Simulation summary

At the hybrid DFT (HSE06) level, the (001) surface of Ti8Nb [I4/mmm] (4.0 Å film) shows a density of states within about 0.2 eV of the Fermi level of 0.706 states/eV per atom. At the DFT (LDA) level, a slab cut parallel to the (0001) plane of Ni-Sn compound Ni2Sn3 (about 12 Å thick, with In for the outermost Sn) (remark: doubtful) shows a density of states within about 0.2 eV of the Fermi level of 0.463 states/eV per atom. According to r2SCAN+SOC, a (100) slab of Au-Cu compound Au3Cu7 [#12] (19.9 Å film) has a density of states within about 0.2 eV of the Fermi level of 0.258 states/eV per atom. At the DFT-PBEsol level, the Co-Cu compound Co8Cu [#139] shows a density of states within about 0.2 eV of the Fermi level of 1.031 states/eV per atom, a spin polarisation near the Fermi level of -68.98 %, a shear modulus (Hill average) of 106.5 GPa, a Young's modulus (Hill average) of 277.1 GPa, an elastic constant C11 of 412.8 GPa and an elastic constant C12 of 95.53 GPa. According to HISS, a (0001) slab of Ta-Ni compound TaNi3 [#166] (6.4 Å film) has a density of states within about 0.2 eV of the Fermi level of 0.510 states/eV per atom. At the DFT-PBEsol level, Pr2CuO4 (praseodymium copper oxide) [#139] shows a density of states within about 0.2 eV of the Fermi level of 1.949 states/eV per atom, a spin polarisation near the Fermi level of 96.42 % and a largest spin moment on one atom of 1.663 μB. Experimentally, it has an ordered moment of 0.4 μB (for Cu, neutron scattering). According to DFT-PBEsol, the Fe-Co-Al compound Fe4CoAl [#123] has a density of states within about 0.2 eV of the Fermi level of 1.069 states/eV per atom, a spin polarisation near the Fermi level of 38.87 %, a shear modulus (Hill average) of 110.8 GPa, a Young's modulus (Hill average) of 279.9 GPa, an elastic constant C11 of 289.4 GPa and an elastic constant C12 of 132.9 GPa. At the DFT-PBEsol level, a (100) slab of Ti2NbB4 (titanium niobium boride) [#71] (7.6 Å film) shows a density of states within about 0.2 eV of the Fermi level of 0.503 states/eV per atom. According to DFT (r2SCAN), a (100) slab of Hf2TiN3 (hafnium titanium nitride) [#11] (10.8 Å film) has a density of states within about 0.2 eV of the Fermi level of 0.393 states/eV per atom. At the DFT-PBEsol level, the (001) surface of RhPt8Pd2 [C2/m] (11.9 Å film) shows a density of states within about 0.2 eV of the Fermi level of 1.828 states/eV per atom. According to DFT-PBEsol, a slab cut parallel to the (100) plane of Mg-Zn-Al compound Mg2Zn2Al (about 13 Å thick (on the ordered crystal's own axes), with Ca for the outermost Mg) has a density of states within about 0.2 eV of the Fermi level of 0.425 states/eV per atom. At the DFT (LDA) level, ThCr2Si2-type NpFe2Ge2 shows a density of states within about 0.2 eV of the Fermi level of 2.477 states/eV per atom, a spin polarisation near the Fermi level of 73.49 % and a largest spin moment on one atom of 3.310 μB. According to OFR2, a (001) slab of Ir-Ni compound IrNi2 [#139] (15.4 Å film) has a density of states within about 0.2 eV of the Fermi level of 1.719 states/eV per atom. At the HISS level, the (100) surface of Ti4N3 [I4/mmm] (6.3 Å film) shows a density of states within about 0.2 eV of the Fermi level of 0.320 states/eV per atom. At the hybrid DFT (HSE06) level, a (100) slab of Mg-Y-Ga compound MgY2Ga2 [#127] (11.0 Å film) shows a density of states within about 0.2 eV of the Fermi level of 0.552 states/eV per atom. According to WC, a slab cut parallel to the (110) plane of W-Rh compound WRh (about 8 Å thick ({100} on the underlying cubic axes), with Ir for the outermost Rh) has a density of states within about 0.2 eV of the Fermi level of 0.995 states/eV per atom. According to DFT (r2SCAN), a (100) film of Fe10Si (about 10 Å thick, with Ru for the outermost Fe) has a density of states within about 0.2 eV of the Fermi level of 0.625 states/eV per atom, a spin polarisation near the Fermi level of -32.54 % and a largest spin moment on one atom of 3.027 μB. At the r2SCAN+rVV10 level, a (001) slab of Mo-Co-Ni compound MoCoNi2 [#63] (4.1 Å film) shows a density of states within about 0.2 eV of the Fermi level of 0.665 states/eV per atom. According to TM, 1T-CoSe2 has a density of states within about 0.2 eV of the Fermi level of 0.589 states/eV per atom and a mean Fermi velocity of 4.344 10⁵ m/s. At the hybrid DFT (HSE06) level, a slab cut parallel to the (110) plane of Cr-Zn compound CrZn4 (about 13 Å thick ({210} on the underlying cubic axes)) shows a density of states within about 0.2 eV of the Fermi level of 0.233 states/eV per atom and a spin polarisation near the Fermi level of -18.76 %. At the DFT (r2SCAN) level, a (001) slab of Ca-Mg-Ag compound CaMg4Ag2 [#136] (4.5 Å film) (remark: doubtful) shows a density of states within about 0.2 eV of the Fermi level of 0.470 states/eV per atom. At the hybrid DFT (HSE06) level, a (101) slab of Mg-Pt-Pd compound Mg3PtPd2 [#123] (11.5 Å film) shows a density of states within about 0.2 eV of the Fermi level of 0.265 states/eV per atom. According to DFT-PBEsol, a (100) slab of CaIrCoSi2 (calcium iridium cobalt silicide) [#119] (7.9 Å film) has a density of states within about 0.2 eV of the Fermi level of 0.520 states/eV per atom. According to r2SCAN+rVV10, a (100) slab of Zr-Ti-Pd compound ZrTiPd [#129] (7.9 Å film) (remark: doubtful: the average over energy may be far from the value at the Fermi level itself, and can even change the other way) has a density of states within about 0.2 eV of the Fermi level of 0.937 states/eV per atom.